Computed values

MgPd(211) [P4/mmm, tetragonal]
functional: r2SCAN
work function: 3.9 eV

Au2Bi2Cs(101) [C2/m, monoclinic]
functional: r2SCAN+rVV10
work function: 2.8 eV

SmPt2Cu3 [P6/mmm], (20-21) surface
functional: r2SCAN
work function: 4.0 eV

Th3TlC [Pm-3m], (111) surface
functional: r2SCAN+rVV10
work function: 3.6 eV

Nb4Re [R-3m], (11-26) surface
functional: r2SCAN
work function: 3.8 eV

BGaNb4(111) [P4/mcc, tetragonal]
functional: r2SCAN
work function: 3.7 eV

Co2AsTe2 [P63/mmc], (0001) surface, no spin
functional: PBEsol
work function: 4.7 eV

GaN2Zr4(130) [Cmcm, orthorhombic]
functional: r2SCAN
work function: 3.6 eV